First-principles data

[rev-vdW-DF2] SiBr2Cl(ads) → SiBr2(ads) + Cl(ads) on hexagonal MoSi2(10-11) (Si termination) (remark: the surface itself rearranges): dTS(Cl-Si), breaking bond = 2.80 Å, absolute value of the transition-state imaginary frequency, frozen slab = 114 1/cm, Bader charge on the adsorbate in the transition state (net) = -0.68 e, ΔE_ZPE‡ for the forward reaction = -0.02 eV
[rev-vdW-DF2] dissociation of adsorbed SiCl2 into SiCl* and Cl* on Si-terminated t-WSi2(112) (tetragonal): dTS(Cl-Si), breaking bond = 2.30 Å, absolute value of the transition-state imaginary frequency, frozen slab = 65 1/cm, Bader charge on the adsorbate in the transition state (net) = -0.38 e, ΔE_ZPE‡ for the forward reaction = -0.02 eV
[rev-vdW-DF2] SiCl4(ads) → SiCl3(ads) + Cl(ads) on TiSi(210) (Si termination, b < c < a setting): dTS(Cl-Si), breaking bond = 2.11 Å, absolute value of the transition-state imaginary frequency, frozen slab = 90 1/cm, Bader charge on the adsorbate in the transition state (net) = -0.20 e, ΔE_ZPE‡ for the forward reaction = -0.02 eV
[rev-vdW-DF2] SiBrCl3(ads) → SiBrCl2(ads) + Cl(ads) on Si-terminated Mo3Si(110) (remark: DFT didn't follow the whole path): dTS(Cl-Si), breaking bond = 2.12 Å, absolute value of the transition-state imaginary frequency, frozen slab = 88 1/cm, Bader charge on the adsorbate in the transition state (net) = -0.23 e, ΔE_ZPE‡ for the forward reaction = -0.02 eV
[rev-vdW-DF2] cleavage of adsorbed SiBr2Cl into adsorbed SiBr2 and one Cl adatom on the Si-terminated (021) face of TiSi2 in the C49 structure (lattice constants ordered a < c < b) (remark: the saddle has no imaginary mode on a rigid slab; the barrier may be too low, as DFT didn't follow the whole path): dTS(Cl-Si), breaking bond = 2.88 Å, Bader charge on the adsorbate in the transition state (net) = -0.75 e, ΔE_ZPE‡ for the forward reaction = -0.03 eV